ωB97M(2) with measured sublimation enthalpies and rev-vdW-DF2's formation energy of the solid gives the reaction Mo(C6H6)2(g) + 8 SiHCl3(g) → MoSi2(s) + 2 C6H6(g) + 6 SiCl4(g) + 4 H2(g) (remark: the same calculation in ωB97M-V missed its lab check) a reaction enthalpy ΔH at T = 298 K of -2.78 eV. ωB97M-V with measured sublimation enthalpies gives the reaction Ni(iPr-dad)2(g) + 1/2 CH3OH(g) + 12 O2(g) → Ni(s) + 12 CO2(g) + 4 HCN(g) + 1/2 CO(g) + 15 H2(g) (iPr-dad: 1,4-diisopropyl-1,4-diazabutadiene) (remark: this method missed its lab check) a reaction enthalpy ΔH at T = 298 K of -41.40 eV. ωB97M-V with measured sublimation enthalpies gives Mo(s) formation from MoF6(g) and 3 SiH4(g) with 3 SiF2(g) and 6 H2(g) as by-products (remark: this method missed its lab check) a reaction enthalpy ΔH at T = 298 K of -4.21 eV.